Simulation summary

## Hf₂CS (R3̄m, #166)
DFT-LDA results
remark: doubtful
DOS near E_F (about ±0.4 eV): 0.293 states/eV per atom

## Ir-Pt-Rh-Co compound IrPtRh₄Co₆ (P1, #1)
r²SCAN results
DOS near E_F (about ±0.4 eV): 0.887 states/eV per atom
near-E_F spin polarization: -38.62 %
highest spin moment of any atom: 2.195 μ_B
enthalpy of mixing ΔH_mix from the Cm end members IrRh₂Co₃ and PtRh₂Co₃: 1.705 meV atom⁻¹

## ordered Ta₀.₂Nb₀.₈N (P6̄m2, #187), neutral vacancy on the tantalum sublattice (V_Ta), simulation box of 40 atoms
r2SCAN+rVV10 results
DOS near E_F (about ±0.4 eV): 0.185 states/eV per atom

## NiAs (Cm)
GGA-PBEsol results
DOS near E_F (about ±0.4 eV): 0.550 states/eV per atom

## ordered TiSe₁.₅Te₀.₅ (P3m1, #156), iodine-on-selenium substitution (I_Se) (site 3 of 3), 1 in every 12 substituted
r2SCAN+rVV10 results
remark: doubtful
DOS near E_F (about ±0.4 eV): 0.449 states/eV per atom

## Ag-In-Sn compound Ag₃In₂Sn (P4/mmm, #123), lithium-on-silver substitution (Li_Ag) (next to 4 Ag and 8 In), doped with 16.7% lithium
r²SCAN results
DOS near E_F (about ±0.4 eV): 0.310 states/eV per atom

## SrNbO3 (R-3m)
GGA-PBEsol results
DOS near E_F (about ±0.4 eV): 0.234 states/eV per atom

## CaCdPb (P-62m), Sc substituting for Ca, 16.7% Sc
r²SCAN results
DOS near E_F (about ±0.4 eV): 0.256 states/eV per atom

## Tc (technetium) (Fm3̄m, #225), substitutional ruthenium atom (Ru_Tc), 1 in every 27 substituted
LAK results
DOS near E_F (about ±0.4 eV): 0.989 states/eV per atom

## cubic Laves phase ScNi₂
rVV10 results
DOS near E_F (about ±0.4 eV): 0.844 states/eV per atom

## Hf₂CN (P1̄, #2)
DFT-LDA results
DOS near E_F (about ±0.4 eV): 0.229 states/eV per atom

## niobium tungsten molybdenum selenide NbW₂MoSe₈ (Pmm2, #25)
GFN1-xTB (tight binding) results
DOS near E_F (about ±0.4 eV): 0.307 states/eV per atom

## magnesium cadmium tin selenide MgCdSn₂Se₄ (Cmmm, #65), chlorine-on-selenium substitution (Cl_Se) (next to 1 Cd, 1 Mg and 4 Sn), doped with 25% chlorine
GGA-PBE results
remark: doubtful
DOS near E_F (about ±0.4 eV): 0.287 states/eV per atom

## PtGa2 (I4/mmm), under -0.8% of biaxial strain in the (001) plane
GGA-PBE results
DOS near E_F (about ±0.4 eV): 0.401 states/eV per atom

## ordered Ta₀.₅Nb₀.₅Al₃ (Cmmm, #65), zirconium-on-niobium substitution (Zr_Nb), in-plane biaxial strain of -0.75%, (010)-oriented ({001} in the tetragonal setting), 1 of 4 sites doped
r²SCAN results
DOS near E_F (about ±0.4 eV): 0.174 states/eV per atom

## fluorite-type Al₂Cu, germanium-on-aluminum substitution (Ge_Al), doped with 12.5% germanium
GGA-PBEsol results
remark: doubtful
DOS near E_F (about ±0.4 eV): 0.298 states/eV per atom